Formula; Symmetry; Case; Functional; Lowest zone-center optical phonon frequency (negative if imaginary) [cm^-1]; Average lattice thermal conductivity at room temperature [W m⁻¹ K⁻¹]; Average lattice thermal conductivity of the isotopically pure crystal at room temperature [W m⁻¹ K⁻¹]
ordered Mg0.25Zn0.75O; Cmmm; -2.4% uniaxial strain parallel to [100]; PBEsol; 136.8; 9.172; 9.276